Q: What does MACE-MPA-0 (machine-learned potential) give for Co₂YMg₂ (space group I4/mmm, #139)?
A: The energy of formation is 0.02 eV/atom.